| Compound | Case | Theory | Remark | Zn 2p3/2 binding energy (referenced to the vacuum level of the adsorbate-free surface, calibrated to one measured line) [eV] |
|---|---|---|---|---|
| hydroxylated wurtzite ZnO(0001) surface with 5.6 OH per nm² in bridge sites | surface Zn atom (bonded to 3 O, and to C of the adsorbate; 1.1 Å below the adsorbate-free surface's top heavy atom) beside reacted GaMe3 (split into C2H6Ga (on O) and CH3 (on Zn)), surface concentration Γ = 0.92 nm⁻² | PBEsol ΔSCF on r2SCAN+rVV10 geometries | its lab check passed, but had no case like this; the slab has an unscreened polarization field; the slab's own field lowers the top's lines by roughly 0.2 eV against the substrate's; its calibration, in a metal, may not carry over; other products may be lower | 1023.81 |